Computed values

crystal, case, method, remark, result
amorphous In-Ga-Zn oxide (In:Ga:Zn = 1:1:2), "O atom (neighbours Ga at 1.86 Å (which has 4 O), In at 2.09 Å (5 O), In at 2.19 Å (6 O); 2.49 Å from the defect) at interstitial H (charge -1; as H on metal; nearest metals Zn at 1.6 Å, In at 1.9 Å, Ga at 2.5 Å, Ga at 3.0 Å and Ga at 3.4 Å)", r²SCAN, such values missed their lab check; a learned potential made the glass; usually not the lowest form at this charge; includes a lasting rearrangement of the glass, ¹⁷O C_Q 5.03 MHz; ηQ 0.36
amorphous Ga-Zn-O with Ga:Zn = 1:1, "Zn atom (bonded to 4 O; to 5 O without the defect; 1.83 Å from the defect) at an O vacancy (charge 0; the missing O was bonded to 1 Ga and 3 Zn; nearest metals Zn at 1.4 Å, Zn at 1.8 Å, Zn at 2.1 Å, Ga at 2.2 Å and Ga at 3.5 Å)", r²SCAN, not checked against measurements; a learned potential made the glass; with the core hole its sign may differ, Zn 1s BE shift (initial state only) vs. mean Zn BE of the defect-free film 0.35 eV; initial-state chemical shift of the Zn 1s XPS binding energy from the same atom's defect-free value 0.65 eV